{"formula": "(101̄0) Al₁₂Ru₄Y₃ surface", "sg": "P6₃/mmc", "case": "2 Y termination above 4 Al and, on the other side, 4 Al termination above Y", "xc": "r2SCAN meta-GGA", "averaged surface energy E_surf [J m⁻²]": 1.61, "directionally averaged mean tensile surface stress f [N/m]": 1.4}
{"formula": "(101) AgPdCaGe₂ surface", "sg": "I4̄m2", "case": "Ca termination above Pd and, on the other side, Ag termination above Ge", "xc": "r2SCAN meta-GGA", "averaged surface energy E_surf [J m⁻²]": 0.96, "directionally averaged mean tensile surface stress f [N/m]": 0.8}
{"formula": "(110) SnCo₃B surface", "sg": "Pm3̄m", "case": "2 Co termination above CoSnB and, on the other side, CoSnB termination above 2 Co", "xc": "r2SCAN meta-GGA", "averaged surface energy E_surf [J m⁻²]": 2.09, "directionally averaged mean tensile surface stress f [N/m]": 2.4}
{"formula": "(103) SnMgCu₂Te₄ surface", "sg": "I4̄", "case": "Te termination above Cu and, on the other side, Cu termination above Te and Mg", "xc": "r2SCAN+rVV10", "averaged surface energy E_surf [J m⁻²]": 0.60, "directionally averaged mean tensile surface stress f [N/m]": 0.7}
{"formula": "Tm6FeSb2", "sg": "P-62m", "case": "(11-20) surface, ending in 2 Tm over FeSb2 and, on the other side, ending in Tm over 2 Tm", "xc": "r2SCAN+rVV10", "averaged surface energy E_surf [J m⁻²]": 1.19, "directionally averaged mean tensile surface stress f [N/m]": 1.1}
{"formula": "(111) perovskite-type Rh₃TmB surface", "case": "TmRh₃ termination above B and, on the other side, B termination above TmRh₃", "xc": "r2SCAN meta-GGA", "averaged surface energy E_surf [J m⁻²]": 2.29, "directionally averaged mean tensile surface stress f [N/m]": 1.7}
{"formula": "(001) Sn₃Ba₅ surface", "sg": "I4/mcm", "case": "Sn termination above 2 Ba and, on the other side, 2 Ba termination above BaSn₂", "xc": "r2SCAN meta-GGA", "averaged surface energy E_surf [J m⁻²]": 0.62, "directionally averaged mean tensile surface stress f [N/m]": -0.3}
{"formula": "CrFe3Al2", "sg": "Cmmm", "case": "(021) surface, ending in half a plane of Fe over Al", "xc": "r2SCAN meta-GGA", "averaged surface energy E_surf [J m⁻²]": 2.35, "directionally averaged mean tensile surface stress f [N/m]": 1.1}